DFT results

At the r²SCAN level, a film of largely disordered Zr<sub>3</sub>Cu on amorphous ZrO<sub>2</sub> (remark: a learned potential made the glass; this method failed its lab check) shows an effective work function of 3.587 eV.
At the r²SCAN+rVV10 level, Cr (110) bonded to InTaO<sub>4</sub> (−111) shows a spacing of 1.21 Å.
At the r²SCAN+rVV10 with HSE06 band edges level, FeB (110) on a MnO (100) substrate (remark: this method failed a lab check: a barrier's change between two metals on one substrate) shows an electron barrier of 1.27 eV and a hole barrier of 1.74 eV.
At the a dielectric-dependent hybrid with spin–orbit coupling level, SrZr0.75Ti0.25O3/PbZrO3 on PbZrO3(001) shows a hole barrier from the first layer into the second of -0.970 eV, a theoretical first layer's gap of 4.610 eV and a theoretical second layer's gap of 3.495 eV.